crystal & theory & remark & Ti-N bond length within the adsorbate [Å] & N-H bond length within the adsorbate [Å] \\
\hline
adsorbed Ti(HBr)(NH2)Br on N/Ti-terminated TiN(100) & rev-vdW-DF2 & some starts fell apart, so it may be short-lived & 2.03 & 1.02 \\